First-principles data

- MnMgSSe, 2D form, on the lattice of MnFeSSe: PBEsol mean distance to the closest neighbouring atom 2.381 Å, thickness excluding van der Waals radii 3.178 Å, average of the 8 shortest interatomic distances from the Mg site 2.502 Å
- RbC8 in Fddd, +2.4% uniaxial strain along [010], other dimensions held: r²SCAN mean distance to the closest neighbouring atom 1.629 Å, min. Rb–1NN distance 3.166 Å, maximum first-shell bond length around rubidium 3.187 Å
- Hg₇S₅Se₂ in R3m, No. 160, on the lattice of Cd7S5Se2: PBEsol mean distance to the closest neighbouring atom 2.547 Å, average of the 4 shortest interatomic distances from the Hg site 2.558 Å
- Ga₄PAs₂Sb in R3m, No. 160, on the lattice of Al4PAs2Sb: PBEsol mean distance to the closest neighbouring atom 2.449 Å, average of the 4 shortest interatomic distances from the Ga site 2.492 Å
- FePS4, sheet: LDA mean distance to the closest neighbouring atom 2.194 Å, thickness excluding van der Waals radii 2.603 Å, a 6.175 Å, unit-cell parameter b 11.30 Å, average of the 6 shortest interatomic distances from the Fe site 2.217 Å
- ScBP₂ in P3̄m1, No. 164, +1.5% uniaxial strain along [0001], other dimensions held: PBE+D3(BJ) mean distance to the closest neighbouring atom 2.177 Å, min. Sc–1NN distance 2.613 Å, maximum first-shell bond length around scandium 2.760 Å
- InGaAlN₃ in P3m1, No. 156, +3.6% uniaxial strain along [11-20], other dimensions held: PBEsol mean distance to the closest neighbouring atom 1.962 Å, min. Ga–1NN distance 1.938 Å, maximum first-shell bond length around gallium 2.023 Å
- Ruddlesden-Popper Ba₂PbO₄ in I4/mmm, No. 139, +1.8% shear strain between [001] and [110]: PBE mean distance to the closest neighbouring atom 2.290 Å